Simulation summary

## monoclinic ZrO2 in P21/c, As on Zr's site, charge 0, spin 1/2, about C1 symmetry, nucleus: Zr with 7 O at 2.04 to 2.27 Å, 3.68 Å from the atom with the most spin
PBEsol on HSE06 geometries results
remark: this charge is never the stable one; the isotropic part lacks core polarization
axial ⁹¹Zr hyperfine coupling b (A∥ = a + 2b): -1.81 MHz

## hafnium zirconate in Pc, H interstitial, polar orthorhombic phase, Hf and Zr in alternate (001) planes, charge 0, spin 1/2, about C1 symmetry, nucleus: Zr with 7 O at 2.10 to 2.29 Å and 1 H at 2.56 Å, with the most spin
PBEsol on HSE06 geometries results
remark: hardly checked against measurements for such a metal; this charge is never the stable one; the orbital term is left out, and may be large; the isotropic part lacks core polarization
axial ⁹¹Zr hyperfine coupling b (A∥ = a + 2b): -14.9 MHz